HSE06 run on MgHgTeSe in Pm (remark: doubtful: it includes the strain energy of another functional's geometry) finished: ΔE_mix vs. Pmn21 MgHgTe2 and Pmn21 MgHgSe2 = 15.80 meV per atom
HSE06 run on Mg2Hg2TeSe3 in Pm (remark: doubtful: it includes the strain energy of another functional's geometry) finished: ΔE_mix vs. Pmn21 MgHgTe2 and Pmn21 MgHgSe2 = 28.15 meV per atom